DFT results

clean W(110) surface, surface W atom (bonded to 10 W, and to O of the adsorbate; 0.3 Å above the adsorbate-free surface's top heavy atom) beside the adsorbed product of the step MoOCl4 → MoOCl3* + Cl*, coverage = 0.88/nm2 by r2SCAN+rVV10 (remark: not fully relaxed in its magnetic state; the product may have lower forms) => min. W-W bond distance 2.72 Å, longest W-W bond distance 3.34 Å, distance from surface W to the bonded O atom of the adsorbate 1.86 Å